Relaxed structures from a DFT study of S on C's site at the 30° Shockley partial in C (Fd-3m)

They can include metastable forms and reference structures, such as a clean host or a free molecule. Learned potentials proposed many of the starting structures, and made any amorphous part.

The defect in the dipole's cell (C575S, charge +1, net moment 1 μB), relaxed in r2SCAN:
576
Lattice="13.4648 -12.3769 0.6472 12.7765 12.3769 -0.4994 0 0 10.0687" pbc="T T T"
C 7.856 5.916 -0.179
C 10.813 3.851 -0.057
C 16.619 4.382 -0.071
C 12.256 5.908 -0.055
C 16.61 5.913 -0.084
C 9.328 6.426 -0.113
C 18.054 6.433 -0.126
C 9.342 7.977 -0.098
C 9.402 1.782 -0.024
C 13.774 1.799 0.015
C 10.848 2.309 -0.017
C 15.209 2.32 -0.006
C 15.179 3.86 -0.04
C 12.267 4.367 -0.044
C 13.711 6.421 -0.05
C 13.72 7.961 -0.037
C 10.818 8.485 -0.048
C 15.171 8.47 -0.045
C 10.861 10.03 -0.003
C 15.195 10.01 -0.01
C 12.335 10.546 0.026
C 8.117 -0.293 0.133
C 12.396 -0.262 0.087
C 9.508 0.237 0.077
C 13.828 0.255 0.069
C 8.142 -1.854 0.206
C 18.37 -4.374 0.307
C 6.736 -3.942 0.313
C 6.735 -2.455 0.303
C 5.28 -4.428 0.375
C 19.836 -3.855 0.376
C 19.817 -2.294 0.354
C 3.853 -1.86 0.466
C 21.341 -1.901 0.554
C 3.888 -0.282 0.558
C 2.508 0.251 0.62
S 21.364 -0.177 0.728
C 2.632 1.815 0.739
C 25.89 -0.261 0.758
C 24.476 0.275 0.785
C 4.132 2.316 0.803
C 4.162 3.862 0.863
C 21.668 2.379 1.002
C 21.682 3.91 1.008
C 5.644 4.356 0.977
C 7.119 6.44 1.044
C 8.607 3.842 1.138
C 18.785 4.415 1.118
C 18.781 5.933 1.11
C 6.027 -0.437 1.2
C 7.184 1.744 1.154
C 20.203 1.923 1.161
C 8.639 2.294 1.187
C 17.369 2.342 1.215
C 13.002 3.854 1.226
C 17.348 3.879 1.178
C 10.07 4.364 1.178
C 14.448 4.37 1.217
C 10.062 5.911 1.165
C 14.437 5.908 1.205
C 11.526 6.424 1.197
C 15.884 6.422 1.187
C 11.539 7.968 1.213
C 15.889 7.954 1.194
C 13.002 8.479 1.231
C 14.572 -0.257 1.337
C 11.657 0.251 1.335
C 15.999 0.266 1.315
C 11.593 1.794 1.268
C 15.943 1.811 1.256
C 13.035 2.313 1.261
C 13.038 10.022 1.272
C 14.495 10.537 1.275
C 11.758 -10.534 1.378
C 13.214 -10.024 1.382
C 13.244 -8.481 1.427
C 14.705 -7.974 1.445
C 13.234 -3.86 1.442
C 13.198 -2.319 1.409
C 10.288 -1.816 1.419
C 14.64 -1.801 1.402
C 10.227 -0.272 1.361
C 18.82 -0.212 1.363
C 7.347 0.202 1.351
C 10.353 -7.959 1.47
C 10.354 -6.426 1.48
C 14.713 -6.43 1.465
C 11.802 -5.912 1.46
C 16.175 -5.921 1.496
C 11.788 -4.375 1.452
C 16.164 -4.374 1.488
C 8.886 -3.882 1.496
C 17.624 -3.856 1.528
C 8.861 -2.345 1.465
C 17.586 -2.309 1.484
C 6.01 -1.909 1.55
C 19.037 -1.761 1.522
C 19.116 -6.456 1.619
C 7.456 -5.935 1.562
C 7.451 -4.416 1.557
C 20.589 -4.373 1.686
C 4.557 -3.916 1.657
C 4.574 -2.393 1.671
C 20.059 0.47 1.663
C 22.077 -3.883 1.796
C 4.74 0.213 1.792
C 22.11 -2.338 1.853
C 23.608 -1.816 1.905
C 1.789 -0.271 1.86
C 0.372 0.26 1.894
C 23.741 -0.245 2.027
C 4.867 1.765 2.057
C 22.385 0.346 2.163
C 22.398 1.887 2.218
C 6.386 2.246 2.303
C 6.385 3.822 2.285
C 20.957 4.427 2.297
C 7.856 5.916 2.34
C 19.486 2.474 2.4
C 19.495 3.952 2.369
C 7.858 4.353 2.356
C 16.62 4.383 2.447
C 16.61 5.915 2.434
C 9.328 6.428 2.405
C 18.056 6.434 2.392
C 9.34 7.98 2.423
C 9.394 1.781 2.496
C 13.775 1.8 2.532
C 18.076 1.856 2.483
C 10.845 2.307 2.502
C 15.209 2.32 2.512
C 10.811 3.85 2.46
C 15.18 3.86 2.477
C 12.266 4.366 2.473
C 12.256 5.909 2.462
C 13.711 6.422 2.467
C 13.722 7.962 2.479
C 10.815 8.488 2.47
C 15.176 8.473 2.471
C 10.851 10.034 2.518
C 15.208 10.014 2.504
C 12.326 10.547 2.544
C 13.918 -10.549 2.627
C 12.403 -0.262 2.603
C 16.698 -0.246 2.611
C 9.469 0.239 2.607
C 13.833 0.257 2.586
C 18.071 0.283 2.574
C 11.059 -10 2.673
C 15.39 -10.035 2.652
C 11.075 -8.467 2.708
C 15.426 -8.492 2.704
C 12.525 -7.962 2.698
C 12.53 -6.424 2.714
C 13.983 -5.914 2.718
C 9.617 -4.386 2.743
C 13.969 -4.374 2.711
C 11.057 -3.864 2.711
C 15.421 -3.86 2.724
C 11.025 -2.325 2.679
C 15.382 -2.319 2.688
C 8.12 -1.835 2.728
C 12.459 -1.805 2.657
C 16.823 -1.793 2.698
C 8.025 -0.301 2.661
C 16.9 -7.989 2.754
C 8.184 -6.434 2.796
C 16.91 -6.438 2.774
C 9.628 -5.916 2.753
C 18.381 -5.927 2.841
C 18.377 -4.364 2.826
C 6.717 -3.899 2.834
C 6.702 -2.354 2.824
C 5.277 -4.419 2.893
C 19.853 -3.836 2.894
C 19.849 -2.264 2.877
C 3.888 -1.859 2.98
C 21.388 -1.774 3.098
C 3.993 -0.302 3.062
C 2.556 0.246 3.119
C 20.229 0.451 3.231
C 25.874 -0.262 3.283
C 21.57 -0.205 3.33
C 24.457 0.272 3.321
C 2.644 1.811 3.25
C 4.137 2.309 3.315
C 4.165 3.86 3.377
C 21.674 2.413 3.508
C 21.685 3.927 3.528
C 5.646 4.356 3.492
C 20.243 1.926 3.577
C 18.781 4.422 3.65
C 18.779 5.938 3.637
C 7.12 6.444 3.56
C 7.162 1.737 3.681
C 8.632 2.288 3.706
C 17.363 2.346 3.741
C 8.604 3.839 3.656
C 13.002 3.854 3.742
C 17.345 3.883 3.703
C 10.069 4.362 3.695
C 14.448 4.37 3.734
C 10.062 5.91 3.682
C 14.437 5.907 3.722
C 11.526 6.423 3.713
C 15.883 6.422 3.704
C 11.539 7.968 3.728
C 15.888 7.952 3.712
C 13.003 8.479 3.746
C 18.937 -0.207 3.801
C 11.66 0.251 3.845
C 15.985 0.265 3.849
C 11.594 1.795 3.783
C 15.938 1.812 3.782
C 13.035 2.313 3.778
C 13.039 10.021 3.784
C 14.499 10.537 3.787
C 11.753 -10.536 3.903
C 13.211 -10.024 3.903
C 13.242 -8.481 3.946
C 13.197 -2.319 3.929
C 10.289 -1.815 3.93
C 14.637 -1.802 3.924
C 10.234 -0.271 3.869
C 14.564 -0.257 3.868
C 7.272 0.201 3.936
C 10.354 -7.951 3.988
C 14.704 -7.972 3.963
C 10.355 -6.422 3.999
C 14.713 -6.429 3.982
C 11.802 -5.91 3.978
C 16.177 -5.918 4.014
C 11.788 -4.374 3.97
C 16.166 -4.37 4.005
C 8.887 -3.882 4.008
C 13.233 -3.859 3.96
C 17.631 -3.848 4.044
C 8.863 -2.345 3.976
C 17.599 -2.298 3.999
C 19.069 -1.745 4.027
C 19.118 -6.453 4.135
C 7.455 -5.934 4.072
C 7.451 -4.415 4.064
C 20.593 -4.364 4.203
C 4.553 -3.919 4.18
C 4.564 -2.4 4.207
C 5.985 -1.906 4.16
C 22.074 -3.867 4.312
C 22.105 -2.313 4.37
C 23.602 -1.814 4.433
C 1.8 -0.272 4.363
C 4.662 0.219 4.375
C 0.382 0.259 4.398
C 5.973 -0.434 4.523
C 23.696 -0.248 4.562
C 22.255 0.304 4.629
C 4.846 1.774 4.586
C 22.358 1.863 4.719
C 6.38 2.258 4.823
C 6.382 3.826 4.803
C 20.96 4.424 4.815
C 19.53 2.363 4.897
C 19.517 3.905 4.88
C 7.858 4.354 4.873
C 7.857 5.917 4.855
C 9.328 6.428 4.919
C 18.053 6.435 4.911
C 9.342 7.981 4.935
C 9.402 1.782 5.011
C 18.112 1.835 4.989
C 10.848 2.309 5.018
C 15.207 2.321 5.031
C 10.813 3.851 4.977
C 15.178 3.861 4.996
C 12.266 4.367 4.99
C 16.617 4.385 4.966
C 12.257 5.908 4.979
C 16.609 5.915 4.952
C 13.711 6.421 4.984
C 13.72 7.96 4.996
C 10.818 8.485 4.984
C 15.171 8.47 4.989
C 10.86 10.029 5.03
C 15.196 10.009 5.023
C 13.923 -10.549 5.14
C 12.395 -0.262 5.123
C 16.758 -0.245 5.108
C 9.508 0.237 5.111
C 13.825 0.256 5.107
C 18.199 0.297 5.061
C 13.772 1.8 5.051
C 12.334 10.545 5.057
C 11.041 -10.014 5.189
C 15.394 -10.036 5.166
C 11.068 -8.474 5.226
C 15.428 -8.493 5.219
C 12.522 -7.965 5.215
C 12.528 -6.425 5.231
C 13.983 -5.914 5.236
C 13.97 -4.372 5.228
C 11.055 -3.864 5.229
C 15.425 -3.857 5.241
C 11.022 -2.324 5.197
C 15.388 -2.314 5.203
C 8.142 -1.854 5.241
C 12.456 -1.805 5.175
C 16.839 -1.788 5.21
C 8.117 -0.293 5.168
C 16.902 -7.99 5.27
C 8.181 -6.431 5.315
C 16.912 -6.437 5.29
C 9.627 -5.915 5.271
C 9.615 -4.384 5.261
C 18.379 -4.362 5.342
C 6.736 -3.941 5.347
C 6.735 -2.455 5.337
C 18.382 -5.926 5.357
C 5.28 -4.427 5.41
C 19.853 -3.831 5.411
C 19.851 -2.254 5.395
C 3.854 -1.86 5.5
C 21.376 -1.771 5.626
C 3.89 -0.282 5.59
C 2.511 0.251 5.651
C 25.889 -0.264 5.785
C 24.472 0.267 5.817
C 2.634 1.816 5.772
C 4.133 2.316 5.836
C 21.506 -0.216 5.884
C 4.163 3.863 5.896
C 21.67 2.395 6.027
C 21.683 3.918 6.045
C 5.645 4.357 6.01
C 18.781 5.934 6.147
C 7.121 6.443 6.076
C 6.027 -0.437 6.235
C 7.184 1.744 6.188
C 20.231 1.909 6.161
C 8.639 2.294 6.221
C 17.374 2.342 6.249
C 8.607 3.841 6.172
C 17.35 3.879 6.213
C 10.07 4.363 6.211
C 18.786 4.416 6.155
C 10.063 5.91 6.198
C 14.437 5.908 6.24
C 11.527 6.423 6.23
C 15.884 6.423 6.222
C 11.541 7.966 6.245
C 15.889 7.955 6.229
C 11.592 1.794 6.303
C 15.947 1.811 6.292
C 13.034 2.313 6.296
C 13.002 3.854 6.261
C 14.448 4.371 6.252
C 13.004 8.478 6.263
C 13.041 10.02 6.303
C 14.498 10.536 6.307
C 11.758 -10.539 6.411
C 13.214 -10.026 6.415
C 13.199 -2.318 6.445
C 14.641 -1.8 6.438
C 10.227 -0.272 6.396
C 14.575 -0.257 6.374
C 18.891 -0.207 6.361
C 7.348 0.202 6.385
C 11.656 0.251 6.371
C 16.006 0.267 6.351
C 13.243 -8.483 6.461
C 10.353 -7.955 6.505
C 14.705 -7.973 6.479
C 10.355 -6.424 6.515
C 14.714 -6.429 6.499
C 11.802 -5.911 6.495
C 16.177 -5.919 6.53
C 11.788 -4.374 6.486
C 16.167 -4.372 6.521
C 8.886 -3.881 6.531
C 13.234 -3.859 6.477
C 8.861 -2.344 6.5
C 17.597 -2.302 6.516
C 10.287 -1.815 6.454
C 19.055 -1.751 6.547
C 20.216 0.434 6.493
C 7.455 -5.933 6.598
C 7.45 -4.415 6.592
C 17.63 -3.85 6.561
C 6.01 -1.909 6.584
C 19.118 -6.453 6.652
C 20.595 -4.367 6.716
C 4.557 -3.916 6.692
C 4.574 -2.393 6.705
C 22.08 -3.874 6.823
C 4.74 0.213 6.826
C 22.117 -2.329 6.875
C 23.621 -1.823 6.94
C 1.795 -0.272 6.889
C 0.384 0.259 6.92
C 23.756 -0.257 7.048
C 22.372 0.278 7.093
C 4.867 1.765 7.091
C 22.398 1.859 7.218
C 6.386 2.246 7.337
C 6.385 3.822 7.319
C 20.96 4.427 7.329
C 19.507 2.449 7.411
C 19.504 3.937 7.398
C 7.858 4.352 7.389
C 7.856 5.915 7.372
C 9.329 6.425 7.436
C 18.057 6.432 7.427
C 9.343 7.975 7.449
C 9.393 1.781 7.531
C 18.098 1.848 7.508
C 10.844 2.307 7.537
C 15.213 2.32 7.546
C 10.811 3.85 7.494
C 15.181 3.86 7.512
C 12.266 4.367 7.508
C 16.622 4.382 7.481
C 12.256 5.908 7.496
C 16.611 5.914 7.469
C 13.712 6.422 7.501
C 13.722 7.962 7.513
C 10.819 8.482 7.502
C 15.176 8.473 7.506
C 10.862 10.025 7.546
C 15.208 10.015 7.538
C 12.404 -0.261 7.638
C 16.73 -0.244 7.634
C 9.468 0.239 7.642
C 13.836 0.256 7.62
C 18.126 0.287 7.581
C 13.777 1.8 7.567
C 12.336 10.543 7.575
C 13.923 -10.549 7.657
C 11.058 -10.012 7.697
C 15.393 -10.035 7.685
C 11.075 -8.472 7.74
C 15.427 -8.492 7.737
C 12.525 -7.964 7.731
C 12.53 -6.425 7.748
C 13.97 -4.373 7.745
C 11.057 -3.864 7.745
C 11.025 -2.325 7.713
C 15.387 -2.316 7.72
C 12.46 -1.805 7.691
C 16.834 -1.79 7.728
C 8.025 -0.301 7.696
C 16.901 -7.989 7.788
C 8.184 -6.434 7.831
C 16.911 -6.437 7.807
C 9.629 -5.916 7.787
C 13.984 -5.914 7.752
C 9.618 -4.386 7.777
C 15.424 -3.858 7.757
C 8.119 -1.835 7.763
C 18.382 -5.927 7.873
C 5.277 -4.419 7.928
C 18.379 -4.364 7.857
C 6.717 -3.898 7.869
C 19.857 -3.837 7.923
C 6.702 -2.354 7.859
C 19.86 -2.267 7.902
C 3.888 -1.859 8.015
C 21.407 -1.789 8.118
C 3.994 -0.302 8.096
C 2.557 0.246 8.153
C 20.29 0.424 8.214
C 25.898 -0.264 8.302
C 21.623 -0.228 8.291
C 24.499 0.267 8.324
C 2.645 1.81 8.284
C 4.137 2.308 8.349
C 4.165 3.859 8.41
C 21.686 2.402 8.518
C 5.645 4.355 8.526
C 20.267 1.895 8.587
C 21.69 3.919 8.554
C 7.119 6.44 8.593
C 7.161 1.737 8.715
C 8.632 2.288 8.741
C 8.603 3.839 8.69
C 17.35 3.877 8.735
C 10.069 4.362 8.729
C 18.787 4.411 8.679
C 10.062 5.909 8.716
C 18.782 5.931 8.67
C 11.527 6.422 8.748
C 15.884 6.421 8.739
C 15.888 7.952 8.747
C 18.978 -0.212 8.814
C 11.594 1.795 8.818
C 15.946 1.81 8.813
C 13.036 2.313 8.812
C 17.374 2.34 8.769
C 13.003 3.854 8.777
C 14.448 4.37 8.768
C 14.437 5.907 8.757
C 11.54 7.966 8.763
C 13.004 8.478 8.781
C 13.042 10.022 8.819
C 14.5 10.537 8.823
C 11.767 -10.538 8.926
C 13.217 -10.023 8.932
C 10.234 -0.271 8.903
C 14.573 -0.257 8.897
C 11.661 0.251 8.879
C 16 0.265 8.874
C 13.244 -8.481 8.978
C 10.356 -7.953 9.019
C 14.705 -7.972 8.996
C 10.356 -6.423 9.031
C 14.714 -6.429 9.016
C 11.803 -5.911 9.012
C 16.177 -5.919 9.047
C 11.789 -4.374 9.004
C 16.167 -4.371 9.038
C 8.887 -3.882 9.042
C 13.234 -3.859 8.994
C 8.863 -2.345 9.011
C 13.199 -2.318 8.962
C 17.602 -2.299 9.028
C 10.289 -1.816 8.965
C 14.64 -1.801 8.956
C 7.271 0.201 8.97
C 7.456 -5.936 9.106
C 7.451 -4.417 9.099
C 17.631 -3.851 9.076
C 19.074 -1.753 9.05
C 19.116 -6.456 9.169
C 20.589 -4.373 9.233
C 4.553 -3.919 9.214
C 4.564 -2.4 9.242
C 5.984 -1.906 9.195
C 22.079 -3.885 9.338
C 22.113 -2.343 9.377
C 1.802 -0.272 9.4
C 4.661 0.219 9.41
C 0.386 0.26 9.432
C 23.621 -1.824 9.459
C 22.417 0.313 9.496
C 5.972 -0.434 9.558
C 23.773 -0.258 9.557
C 4.845 1.774 9.62
C 22.396 1.866 9.718
C 6.382 3.825 9.838
C 20.962 4.414 9.845
C 6.379 2.258 9.857
C 19.533 2.343 9.931
C 19.522 3.893 9.912
C 7.857 4.353 9.907
C 18.113 1.83 10.021
C 16.762 -0.247 10.136
C 18.205 0.297 10.092
C 13.924 -10.549 10.173
C 11.058 -10.007 10.214
C 15.394 -10.037 10.201
C 12.525 -7.963 10.248
C 11.022 -2.325 10.231
C 15.389 -2.315 10.236
C 12.457 -1.805 10.208
C 16.839 -1.79 10.241
C 11.074 -8.471 10.256
C 15.427 -8.493 10.253
C 16.9 -7.992 10.304
C 8.182 -6.436 10.348
C 12.53 -6.424 10.265
C 16.909 -6.441 10.324
C 9.627 -5.918 10.304
C 13.984 -5.914 10.27
C 9.615 -4.385 10.295
C 13.971 -4.372 10.262
C 11.055 -3.864 10.262
C 15.425 -3.858 10.274
C 18.378 -5.933 10.391
